Computed values

| compound | space group | system | method | remark | electron effective mass m* [m_0] | measured |
|---|---|---|---|---|---|---|
| cubic AlAs | - | (110)-plane biaxial strain: -0.8% | GGA-PBEsol | doubtful: the result may have an error that comes from the set-up or the analysis | 0.32 | unstrained AlAs (zinc blende, F-43m): electron mass 0.71 m_e (density-of-states) |
| tetragonal AlSc₃N₄ | I4/mmm | - | DFT-LDA | doubtful: the gap is so narrow that the bands may be inverted | 0.19 | - |